trigonal RbW3Cl9 (0001) surface (space group P-3), top layer Rb, then 6 Cl by r²SCAN+U -> mean in-plane tensile surface stress -0.1 N/m
monoclinic ordered GeTe0.2Se0.8 (510) surface (space group C2/m), top layer Ge5TeSe4, then Ge5TeSe4, from the bulk band edges by DFT (r2SCAN) -> E_vac − E_VBM 4.28 eV
TeO3 (space group R-3c), (01-12) surface, ending in half a plane of O over O and Te, from the bulk band edges by hybrid DFT (HSE06) -> E_vac − E_VBM 11.21 eV
triclinic ReTcS4 (space group P-1) by r²SCAN+rVV10 -> E_vac − E_CBM (monolayer) 4.76 eV, single-layer thickness (outermost atoms, center to center) 3.46 angstrom, monolayer strain on release from the crystal 0.0 %, layer-to-layer distance in the crystal 6.11 angstrom, minimum interlayer atom–atom distance 3.50 angstrom
FeMo2S4 (space group C2/c), (20-1) surface, ending in half a plane of S over half a plane of S, Fe, Fe, Mo, Mo, 2 S, half a plane of S, 2 S, 2 S, Mo, Mo, Fe, Fe, Mo, Mo, 2 S, 2 S and 2 S, from the bulk band edges by DFT (r2SCAN) -> E_vac − E_VBM 4.80 eV
CsBa2Ta3O10 (space group P4/mmm), W on Ta's site, site 2h at 0.5 0.5 0.21 by r²SCAN with HSE06 band edges (remark: further charges may be stable) -> PL FWHM (300 K, hole capture, initial charge 0) 0.70 eV
laurionite-type Ba(OH)I, K_Ba by r²SCAN+rVV10 with HSE06 band edges (remark: further charges may be stable) -> number of unpaired electrons (q = 0) 1, number of unpaired electrons (q = -1) 0.00
MgCd4Te5 (space group I-4m2), interstitial H, in the growth that favours it most by r²SCAN+rVV10 with HSE06 band edges -> formation energy in the +1 charge state with the Fermi level at the valence band maximum 0.97 eV, formation energy in the -1 charge state with the Fermi level at the valence band maximum 3.49 eV
tetragonal ZrCuSiP (space group P4/nmm), dilute Bi dopant by DFT (r2SCAN) (remark: it replaces Si; with a chemical potential of 0.0 eV for the replaced atom) -> solution energy relative to the elemental solute 2.18 eV
mullite-type Bi2Al4O9, V_O, 4g (0.14, 0.07, 0) by DD-RSH-CAM (remark: further charges may be stable) -> (2+/+) defect level above the top of the valence band 3.30 eV, (2+/+) defect level below the bottom of the conduction band 1.92 eV, (+/0) defect level above the top of the valence band 3.50 eV, (+/0) defect level below the bottom of the conduction band 1.72 eV
rhombohedral Ba7Sn(BO3)6 (11-20) surface (space group R-3), top layer half a plane of Ba2O2, then Ba by DFT (r2SCAN) -> Δz of surface Ba (positive away from the slab center) -0.21 angstrom, Δz of surface O (positive away from the slab center) -0.17 angstrom
hexagonal Ca3Ir(CN)3 (0001) surface (space group P6_3/m), top layer Ca3Ir(CN)3, then Ca3Ir(CN)3 by DFT (r2SCAN) -> Δz of surface Ca (positive away from the slab center) -0.13 angstrom, Δz of surface Ir (positive away from the slab center) -0.08 angstrom, Δz of surface C (positive away from the slab center) 0.10 angstrom, Δz of surface N (positive away from the slab center) 0.04 angstrom
B1 MgSe by r²SCAN with HSE06 band edges -> p-type Fermi-level pinning energy relative to the valence band maximum -0.13 eV, n-type doping limit (E_CBM − E_F) -0.33 eV
Ca2B6O11 (space group P21/c), B vacancy, site 4e at 0.2 0.24 0.31 by r²SCAN with HSE06 band edges (remark: further charges may be stable) -> number of unpaired electrons (q = -3) 0.00
trigonal BaMg2P2 (space group P-3m1), V_P by hybrid DFT (HSE06) (remark: further charges may be stable) -> (3+/2+) defect level above the top of the valence band 0.12 eV, (3+/2+) defect level below the bottom of the conduction band 1.67 eV, (2+/+) defect level above the top of the valence band 0.60 eV, (2+/+) defect level below the bottom of the conduction band 1.19 eV, (+/0) defect level above the top of the valence band 1.76 eV, (+/0) defect level below the bottom of the conduction band 0.03 eV
scheelite-type KTcO4, N_O by r²SCAN with HSE06 band edges -> number of unpaired electrons (q = +3) 0.00, number of unpaired electrons (q = +2) 1, number of unpaired electrons (q = +1) 0.00, number of unpaired electrons (q = 0) 1, number of unpaired electrons (q = -1) 0.00